Computed values

wurtzite beryllium oxide (P6_3mc), point defect Zn_Be, electrically neutral by DFT (r2SCAN) → on-site force constant of Zn along the softest direction 19.6 eV/Å², on-site force constant of Zn along the intermediate principal axis 20.2 eV/Å², maximum principal value of the onsite force-constant tensor Φii of the zinc atom 20.2 eV/Å²